According to PET-OMAD-S (machine-learned potential), Ag2CdSiSe3Te [Cm] (+1.5% biaxial strain in the (100) plane) has an average volume per atom of 27 Å^3/atom.
At the rMS-RPBEl level, IrWO5 [Amm2] shows a ΔE<sub>f</sub> of -1.1 eV per atom.
According to PBEsol+SOC, In<sub>2</sub>RhIr [Fm-3m, No. 225] has a calculated energy band gap of 0.0 eV.
At the TM level, In<sub>2</sub>Pd [Fm-3m, No. 225] shows an average volume per atom of 21 Å^3/atom.
According to r²SCAN, Sr<sub>2</sub>SeF<sub>2</sub> [I4/mmm, No. 139] has an average volume per atom of 21 Å^3/atom.
According to r²SCAN50, Sn<sub>2</sub>ZrS<sub>4</sub>Se<sub>2</sub> [Cm, No. 8] has a calculated lowest direct band-gap energy E<sub>dir</sub> of 4.070 eV.
According to SevenNet-0 (machine-learned potential), CuSiAsSe [R3m, No. 160] has a ΔE<sub>f</sub> of -0.2 eV per atom.
At the r²SCAN level, Al<sub>2</sub>PtCo [P2<sub>1</sub>, No. 4] shows an average volume per atom of 13 Å^3/atom.